Calculated properties

formula & symmetry & functional & electronic part of the relative permittivity at the r²SCAN level \\
\hline
rhombohedral rubidium hexafluorobismuthate & R-3, rhombohedral & r²SCAN & 2.22 \\